Computed values

crystal, symmetry, theory, remark, E_form [eV per atom]
ordered SrAl₀.₅In₁.₅, Cm, optB88-vdW, doubtful: it includes the strain energy of another functional's geometry, -0.5
Sr2Zn3O5, Immm, DFT (LDA), doubtful: it includes the strain energy of another functional's geometry, -2.2
PtGa₂S₄, C2/m, rVV10, "doubtful: a missing or small moment may come from starting with too little spin, or none", -0.5
AgNbMoAl, P4mm, MACE-MPA-0 (machine-learned potential), -, 0.1
Cd₂B, P3̄m1, SevenNet-0 (machine-learned potential), doubtful: it relaxed to a cell whose proportions differ from the given one's by over 8%, 0.3
NbMoN, P4/nmm, DFT-PBEsol, -, -0.9
VRuSi, I4mm, DFT-PBEsol, -, -0.5
ordered Sn₀.₅Ge₀.₅S, Pm, r²SCAN+rVV10, -, -0.4
Pb₄CdS₅, I4, DFT (r2SCAN), -, -0.7
CaCuNiP₂, I4̄m2, DFT (r2SCAN), -, -0.8
Li₃SbS₄, I4̄2m, DFT (r2SCAN), -, -1.0
SrMnRhP₂, I4̄m2, DFT (LDA), doubtful: it includes the strain energy of another functional's geometry, -1.0
ordered Ta₀.₅Nb₀.₅Te, P6̄2m, r²SCAN+SOC, -, 0.0
Be₄Te₃O, Amm2, TM, -, -0.5
AuAlS₂, I4̄2d, PET-MAD-S 1.6 (machine-learned potential), -, -0.7
ordered In₀.₈Al₀.₂As₀.₂P₀.₈, R3m, DFT (LDA), doubtful: it includes the strain energy of another functional's geometry, -0.3
Ca2Pd3In, R-3m, r²SCAN+D3(BJ)-ATM, -, -0.8
ordered Mg₀.₂₅Cd₀.₇₅S₀.₅Se₀.₅, R3m, vdW-DF3-opt1, -, -0.8
ordered GaP₀.₂As₀.₆Sb₀.₂, R3m, PET-OMAD-S (machine-learned potential), -, -0.3
LuScBiTe, P1, PET-OMAD-S (machine-learned potential), -, -0.9
NaFeO₃, R3̄c, hybrid DFT (HSE06), not the ground state, -1.0
Cl₃F, Cmc2₁, PBEsol+D3, -, -0.5
LiZnPS₄, I4̄, rSCAN, -, -0.8
InAl2As3, P3m1, PET-OMAD-S+D3(BJ) (machine-learned potential), -, -0.3
C₅N₄, R3c, r²SCAN+D3(BJ), -, 0.7
Mg2CuInS4, I-42m, DFT (r2SCAN), -, -1.1
NiPdAg4, Pmmm, SevenNet-0 (machine-learned potential), -, 0.1
Ni₂PtPd, P4/mmm, DFT (r2SCAN), -, -0.1
KLaTe₂, R3̄m, PET-OMat-S+D3(BJ) (machine-learned potential), -, -1.5
MgGa2GeN4, I-4, DFT-PBEsol, -, -0.6
ordered Hg₀.₂Zn₀.₈Se₀.₈Te₀.₂, Imm2, AM05, doubtful: it includes the strain energy of another functional's geometry, -0.5
ScTeSe, Cm, hybrid DFT (HSE06), -, -1.3